First-principles data

1. the gas-phase protolysis SiH2I2 + N2H4 → SiHI2NHNH2 + H2: CCSD(T)//ωB97X-D3(BJ) (remark: the same calculation in ωB97M-V missed its lab check on activation energies; its basis overbinds saddles with such heavy atoms, so the barrier is probably too low) activation enthalpy at 298 K (from separated reactants, singlet path) 131.4 kJ/mol
2. splitting of a free WCl5(AsH3) molecule into neutral WCl4(AsH3) and Cl fragments: ωB97M-V//ωB97X-D3(BJ) (remark: not checked against measurements) bond dissociation energy at 0 K 2.51 eV
3. amorphous In-Ga-Zn-O (In:Ga:Zn = 1:1:2), Zn atom (with a share of the trapped electrons; neighbours O at 1.91, 1.95 and 2.02 Å; nearest metal In at 2.60 Å; 2.06 Å from the defect) at an O vacancy holding one H (charge -1; as H on metal; the missing O was bonded to 2 Ga and 1 Zn; nearest metals In at 1.8 Å, Zn at 2.1 Å, Ga at 2.7 Å, In at 3.0 Å and Ga at 3.1 Å): HSE06 ΔSCF on r2SCAN geometries (remark: not checked against measurements; a learned potential made the glass; it may ionize in a larger cell; metals trap two of the electrons, and in HSE06 such forms are almost never as stable as charge +1; without the cell's charged background, about 0.2 eV higher per unit of positive charge) core-level Zn 2p binding-energy shift (relative to its element's mean in the defect-free film) -0.46 eV
4. amorphous Al2O3 with an amorphous ZrO2 overlayer, O vacancy (charge 0; 0.3 Å into the amorphous Al2O3 from the interface; nearest its centre are Al at 1.6 Å, Zr at 1.9 Å and Zr at 2.1 Å) in a stack: PBEsol on HSE06 geometries (remark: atoms' shifts narrowly missed their lab check; one small model of the interface) initial-state O 1s binding-energy shift caused by the defect (mean over 2 atoms 2.8 Å from the defect's centre) 0.09 eV, initial-state O 1s binding-energy shift caused by the defect (one atom 2.9 Å from the defect's centre, the lower in value of 2 sorts there) -0.03 eV, initial-state O 1s binding-energy shift caused by the defect (one atom 2.9 Å from the defect's centre, the higher in value of 2 sorts there) 0.13 eV, initial-state O 1s binding-energy shift caused by the defect (one atom 3.1 Å from the defect's centre) -0.02 eV, initial-state O 1s binding-energy shift caused by the defect (one atom 3.3 Å from the defect's centre) -0.05 eV, initial-state Al 2p binding-energy shift caused by the defect (one atom 3.3 Å from the defect's centre) 0.13 eV
5. 2H-aluminium nitride, interstitial H atom (H(i)), q = +1, C3v: RPBE at r2SCAN's lattice bond length H-N (at the defect) 1.016 Å, distance H···N (to the nearest acceptor that the defect's H faces) 2.545 Å
6. the gas-phase protolysis Mo(CH2CHCH2)Cp(CO)2 + HCOOH → Mo(CH2CHCH2)(HCOO)(CO)2 + CpH: transition-state theory with Eckart tunneling on ωB97M-V//ωB97X-D3(BJ) (remark: this method missed its lab check on rates; part of the path wasn't followed, so the barrier may be higher) log10 of the rate constant in cm³ molecule⁻¹ s⁻¹ (100 °C, high-pressure limit) -36.6, log10 of the rate constant in cm³ molecule⁻¹ s⁻¹ (200 °C, high-pressure limit) -32.1, log10 of the rate constant in cm³ molecule⁻¹ s⁻¹ (300 °C, high-pressure limit) -29.1, log10 of the rate constant in cm³ molecule⁻¹ s⁻¹ (400 °C, high-pressure limit) -26.9
7. clean (0001) surface of ruthenium, reaction Ru(tmm)(CO)3 → C7H5O3Ru* + H* (by C-H scission; Ru(tmm)(CO)3 = tricarbonyl(trimethylenemethane)ruthenium) at a full inhibitor layer of acetylacetone (enol) (bound by Hacac → C5H7O2* + ½ H2; 2.5 per nm²), less one molecule per cell,, lateral cell area: 1.57 nm²: optB88-vdW//r2SCAN+rVV10 (remark: not checked against measurements; the top may be a constrained point on the way into the layer) transition-state energy (relative to the separated reactants) -0.48 eV, shift of the transition-state energy by the inhibitor (inhibited less uninhibited surface, each at its best site) 2.24 eV
8. freestanding (010)-oriented HfO2 thin film 2 cation layers thick, cut from the ferroelectric orthorhombic Pca2_1 phase, unpassivated film, lattice optimized in the film plane, pre-relaxation areas, c is the polar axis: r2SCAN+rVV10 (remark: not checked against measurements; the film left that phase as it relaxed, and what it became depends on the search; the k-mesh can miss a band edge) ionisation energy (mean of both faces) 7.67 eV, electron affinity (mean of both faces) 4.00 eV, computed band gap (counting any surface states) 3.66 eV